Simulation summary

Task: estimate the DFT-r2SCAN result for an In atom (bonded to 6 O; 3.83 Å from the defect) at an O vacancy (charge 0; the missing O was bonded to 2 In, 1 Ga and 1 Zn; nearest metals Ga at 1.6 Å, Zn at 1.7 Å, In at 2.5 Å, In at 3.2 Å and Ga at 3.8 Å) in amorphous InGaZnO4 of low density (5.24 g/cm³) (remark: such values missed their lab check, which had only other elements; a learned potential made the glass).
Answer: C_Q(¹¹⁵In) 245 MHz and quadrupolar asymmetry parameter ηQ 0.70

Task: estimate the transition-state theory on optB88-vdW//r²SCAN+rVV10 result for HfCl4 adsorbed on a full inhibitor layer of butylamine (bound by BuNH2 → C4H10N* + ½ H2; 2.5 per nm²), less one molecule per cell, on bare ruthenium(0001) (A = 1.57 nm², P = 10 Pa) (remark: not checked against measurements; with estimated vibrations).
Answer: log10 θeq of the intact molecule at 250 °C, neglecting reactions 0.0